1. amorphous MoO3 with 4.1 OH per nm² (a model of molybdenum's native oxide), carrying the product of Mo(cht)(CO)3 → Mo(cht)(CO)2* + CO, reaction Mo(cht)(CO)2* + H2 → MoH(cht)(CO)2* + H* (with that H on an atom that held the fragment), 1.46 nm² of surface per supercell: rev-vdW-DF2//r²SCAN+rVV10 (remark: not checked against measurements; one patch of a glass that a learned potential made; the precursor's own reaction is doubtful; the reference surface relaxed to a lower form; the surface rearranged as it relaxed) reaction energy with the products still adsorbed, referenced to the separated reactants 0.03 eV
2. TiN(111) ending in a complete oxygen layer at the would-be nitrogen sites, with every third O atom bonded to H, reaction O-[C6H11]* + Hf(NMe2)4 → O-Hf(NMe2)3* + [C6H11]NMe2 (Hf(NMe2)4 = tetrakis(dimethylamido)hafnium) at a full inhibitor layer of 3-hexyne (bound by hexyne + H* → C6H11*; 3.1 per nm²), surface cell area 1.62 nm², p = 10 Pa: transition-state theory on optB88-vdW//r²SCAN+rVV10 (remark: not checked against measurements; from a constrained structure, not a true saddle; other bonds change too; the final products' energy is unknown; with estimated vibrations) lg(r_net / s⁻¹) per site, competing pathways excluded, T = 150 °C -70.2, lg(r_net / s⁻¹) per site, competing pathways excluded, T = 250 °C -57.8, lg(r_net / s⁻¹) per site, competing pathways excluded, T = 350 °C -49.4
3. pristine Ru(0001), tricarbonyl(trimethylenemethane)ruthenium adsorbed on a full inhibitor layer of acetone (bound by acetone → C3H5O* + ½ H2; 4.4 per nm²), less one molecule per cell,, 1.57 nm² of surface per supercell: r²SCAN+rVV10 (remark: it binds more strongly between the inhibitors) closest-contact distance r_min from adsorbate H to inhibitor H 2.15 angstrom, z-position of the precursor Ru relative to the top heavy atom of the undisturbed layer 2.1 angstrom, sum of the Bader net atomic charges over the adsorbed molecule -0.03 e
4. pristine W(110), reaction Ta(NMe2)5 → Ta(NMe2)4* + NMe2* (Ta(NMe2)5 = pentakis(dimethylamido)tantalum) at a full inhibitor layer of aniline (bound by aniline → C6H6N* + ½ H2; 2.7 per nm²), less one molecule per cell,, surface cell area 1.48 nm², p = 10 Pa: transition-state theory on r²SCAN+rVV10 (remark: not checked against measurements; with estimated vibrations) base-10 logarithm of the Arrhenius A factor for reaction from the adsorbed precursor state in s⁻¹ at 250 °C 9.6, lg(k/s⁻¹) for the reaction starting from the adsorbed state, 250 °C -7.8
5. amorphous HfO2 with 6.7 OH per nm², reaction C6H4N3* + H* → benzotriazole at a full inhibitor layer of benzotriazole (bound by benzotriazole + OH* → C6H4N3* + H2O; 4.2 per nm²), 1.19 nm² cell: transition-state theory on rev-vdW-DF2//r²SCAN+rVV10 (remark: r2SCAN+rVV10 missed its lab check on layers' densities and losses; one patch of a glass that a learned potential made) Arrhenius activation energy Ea,f of the forward step, T = 250 °C 0.25 eV, log10 of the forward rate constant in s⁻¹ at 250 °C 10.0, lg(k_rev/s⁻¹), T = 250 °C 11.9, −kB d ln k_des/d(1/T) of the gaseous product at 250 °C 0.94 eV, base-10 logarithm of the product desorption rate constant in s⁻¹ at 250 °C 8.4
6. amorphous SiO2 with 4.1 OH per 100 Å² of surface, Co(CO)3(NO) adsorbed on a full inhibitor layer of (dimethylamino)trimethylsilane (bound by SiMe3(NMe2) + H* → SiC3H9* + C2H7N; 2.8 per nm²), 1.45 nm² of surface per supercell: transition-state theory on HSE06-D3(BJ)//r²SCAN+rVV10 (remark: not checked against measurements; its electronic state is in doubt; one patch of a glass that a learned potential made; the slab has a lower form; with estimated vibrations) log10 of the rate coefficient for molecular desorption in s⁻¹ at 150 °C 12.4
7. pristine Cu(111), reaction Ru(C6H6)(chd) → Ru(chd)* + C6H6* (Ru(C6H6)(chd) = (benzene)(1,3-cyclohexadiene)ruthenium), 0.88 nm² of surface per supercell: RPBE//r²SCAN+rVV10 (remark: r2SCAN+rVV10 missed its lab check on barriers; from a constrained structure, not a true saddle) transition-state energy relative to the adsorbed state 2.07 eV, apparent barrier (transition state vs. separated reactants) 2.62 eV
8. Cu2O(100) with 5.6 bridging OH per nm² (a model of copper's native oxide), carrying the product of O-H* + Mo(NMe2)4 → O-Mo(NMe2)3* + HNMe2, reaction Mo(NMe2)3* + H2 → MoH(NMe2)2* + HNMe2, 1.43 nm² cell, gas at 10 Pa: transition-state theory on HSE06-D3(BJ)//r²SCAN+rVV10 (remark: not checked against measurements; a structure isn't fully relaxed) −kB d ln k_des/d(1/T) of the gaseous product at 250 °C 0.73 eV, base-10 logarithm of the product desorption rate constant in s⁻¹ at 250 °C 10.8